MS-B86bl gives Pd substituting for Ca in cubic CaSiO3 perovskite (space group Pm-3m) (12.5% Pd) a net μ_spin per cell of 2 Bohr magnetons and a maximum site-projected spin moment of 1.329 Bohr magnetons.